## tetragonal Au2MnGeS4 (I-4, tetragonal)
HSE06 hybrid DFT results
electron effective mass: 0.18 mₑ

## Al3N2P (P3m1)
SevenNet-0 (machine-learned potential) results
incompressibility: 134 GPa

## tetragonal Ti3TaIn2 (P4/mmm, tetragonal), P = 10 GPa
r2SCAN meta-GGA results
lattice parameter a: 3.243 Å
lattice constant c: 9.820 Å
calculated density: 8.910 g/cc
mean nearest-neighbour (NN) spacing: 2.796 Å

## cubic YScIrZn (F-43m, cubic)
r²SCAN-L results
volume per atom: 19.3 Å³ per atom

## tetragonal BaMgO2 (P4/nmm, tetragonal)
B3PW91 results
volume per atom: 15.1 Å³ per atom

## monoclinic Mg2Hg4SeS5 (Cm, monoclinic)
PET-OMAD-S (machine-learned potential) results
polycrystalline transverse sound velocity: 1.531 km/s
elastic Debye temperature θ_D: 176.4 K

## hexagonal AlB2N3 (P63mc, hexagonal), P = 8 GPa
TASK results
calculated smallest valence-to-conduction band gap at the same k-point: 6.525 eV

## orthorhombic CaMgC4 (Cmmm, orthorhombic)
RPA@r²SCAN results
remark: doubtful: the cell and its end members may not have kept one structure
energy relative to the composition-weighted average of MgC2 and CaC2 in their P42/mnm forms: 6.393 meV/atom

## orthorhombic Ru2CuAl3 (Cmmm, orthorhombic)
HSE12s results
lowest zone-center optical phonon frequency (negative if imaginary): 149.5 cm^-1

## orthorhombic AgBiSeF2 (Cmcm, orthorhombic)
HSE06 hybrid DFT results
formation enthalpy: -1.35 eV atom⁻¹

## cubic CsBaIrH6 (F-43m, cubic)
RPA@r²SCAN results
formation enthalpy: -0.50 eV atom⁻¹

## cubic WNiCuAl (F-43m, cubic)
EAM (force field) results
G_VRH: 44.52 GPa
polycrystalline Young's modulus (Hill): 120.8 GPa
elastic stiffness c11: 168.2 GPa
elastic stiffness c12: 127.0 GPa
elastic stiffness c44: 74.18 GPa
Voigt-Reuss-Hill Poisson ratio ν_VRH: 0.357